First-principles data

crystal  case  theory  remark  log10 of the rate constant of crossing the barrier in s⁻¹ (from the adsorbed state, 800 °C)  log10 of the rate constant of crossing the barrier in s⁻¹ (from the adsorbed state, 1000 °C)
otherwise Br-terminated Si(001)-(2×1)  reaction SiHCl3(g) → SiHCl2* + Cl* (dissociative adsorption) at the two atoms of one dimer (bare Si and bare Si), in-plane supercell area 2.36 nm²  transition-state theory on rev-vdW-DF2//r²SCAN+rVV10  r2SCAN+rVV10 missed its lab check on barriers  10.6  10.8